Ba3 C3 Ir1 N3 [P63/m, No. 176]
functional: DFT (r2SCAN)
calculated density: 5.26 g/cm3
E_compound − E_competing phases: -126 meV per atom
cohesive energy of the solid: 5.82 eV per atom

half-Heusler TiPtGe [F-43m, No. 216]
functional: hybrid DFT (HSE06)
calculated min. direct gap: 2.55 eV
calculated SOC-corrected band gap: 1.52 eV